Formula & Symmetry & Case & Theory & Result \\
\hline
Ta$_2$NbWSe$_8$ & #25 & biaxial ε$_∥$ = +1.5%, (010) plane & r2SCAN+rVV10 & average volume per atom 23 Å³ per atom \\
Sc$_5$GaN$_6$ & #12 & - & HSE06 & shortest Sc–X distance (X in the first shell) 2.219 Å; first-shell Sc bond distance (max.) 2.251 Å \\